Calculated properties

monoclinic ZnBeGe2As4 (space group C2, #5) was studied in r2SCAN, where its average bond length from Ge to its 4 closest atoms equals 2.440 Å.

Within r2SCAN+D3(BJ), orthorhombic SnGe3S4Se4 (space group P222, #16) is found to have an average bond length from Ge to its 4 closest atoms of 2.287 Å.

triclinic Mg4Si3GeP2As6 (space group P1, #1) was studied in HSE06, where its average bond length from Ge to its 4 closest atoms equals 2.402 Å.

Within r2SCAN, monoclinic Si5Ge3Sn2 (space group Cm, #8) is found to have an average bond length from Ge to its 4 closest atoms of 2.507 Å.

Within HSE06+D3, triclinic Si3GeS4Se4 (space group P1, #1) is found to have an average bond length from Ge to its 4 closest atoms of 2.290 Å.

SnGeC3Si7 (space group Cm) was studied in PBEsol, where its average bond length from Ge to its 4 closest atoms equals 2.410 Å and its average bond length from C to its 4 closest atoms equals 1.953 Å.

Zn2Ge2AsSb3 (space group C2) was studied in r2SCAN, where its average bond length from Ge to its 4 closest atoms equals 2.609 Å.

Within r2SCAN, monoclinic SnGe2Si3N8 (space group Cc, #9) is found to have an average bond length from Ge to its 4 closest atoms of 1.841 Å and an average bond length from Sn to its 4 closest atoms of 2.003 Å.

Within HSE06, monoclinic Zn3Si2GeP6 (space group C2, #5) is found to have an average bond length from Ge to its 4 closest atoms of 2.357 Å and an average bond length from Si to its 4 closest atoms of 2.278 Å.

Within PBEsol, orthorhombic NaSiGe5 (space group Cmc21, #36) is found to have an average bond length from Ge to its 4 closest atoms of 2.482 Å.

Within HSE06, orthorhombic SnGa4Mg2GeN8 (space group Amm2, #38) is found to have an average bond length from Ge to its 4 closest atoms of 1.887 Å.

Within r2SCAN, Ge3C5 (space group Cm) is found to have an average bond length from Ge to its 4 closest atoms of 1.947 Å and an average bond length from C to its 4 closest atoms of 1.858 Å.